NbRh2Co (Ama2, #40) by HSE12 => calculated bandgap energy 0.0 eV
MgCu7O8 (Cm, #8) by r2SCAN => calculated bandgap energy 0.0 eV
Zr2Ru3PtSi2Ge (Amm2, #38) by HSE06 => calculated bandgap energy 0.0 eV
Sc2Y2GaN5 (R-3m, #166), at the lattice parameters of Sc2In2GaN5 by r²SCAN+rVV10 => calculated bandgap energy 0.6 eV
ordered BiIn0.5Ga0.5CO (P3m1, #156), at the lattice parameters of Y2InGaC2O2 by HSE06 => calculated bandgap energy 1.4 eV
BaSr3O3 (R3m) by vdW-DF3-opt2 => calculated bandgap energy 0.4 eV
ordered Hf0.5Ti0.5Ir2Zn (I-4m2, #119), -0.8% (001) biaxial strain by r2SCAN => calculated bandgap energy 0.0 eV
Pb2TiO4 (I4/mmm, #139), under an applied pressure of 3 GPa by LDA+U => calculated bandgap energy 1.6 eV
PdGe2 (Cmce, #64), at the lattice parameters of CoGe2 by HSE06 => calculated bandgap energy 0.0 eV
Mg2Hg3ZnS6 (P3m1, #156), at the lattice parameters of Cd2Hg3ZnS6 by B1WC => calculated bandgap energy 1.4 eV
MgK2SiSe4 (I-42m, #121) by CAM-B3LYP => calculated bandgap energy 4.7 eV
GaScAl2N4 (I-4m2) by r²SCANh => calculated bandgap energy 2.7 eV